the reaction Al(CH3)3* + RhCl(PF3)2* → Al(CH3)3Cl* + Rh(PF3)2* on Rh(100) was studied in rev-vdW-DF2 (remark: this method puts whole depositions too far uphill; a bond is so stretched that an adsorbate may be little more than its pieces; a ligand is bound by another atom than usual), where its ΔE$_r$ (each adsorbed species calculated separately) equals 1.09 eV. Within rev-vdW-DF2, the surface reaction HCOO_ads → HCO_ads + O_ads on single-crystal Ir(100) (remark: not checked against measurements) is found to have a ΔE$_r$ (each adsorbed species calculated separately) of 0.08 eV.